{"formula": "LiNbO3-type MgTiO3", "sg": "R3c", "case": "Bi substituting for Ti, 1 in 8", "xc": "TASK", "total spin magnetic moment of the cell [μ_B]": 1, "largest single-site spin moment (m_max) [μ_B]": 0.175}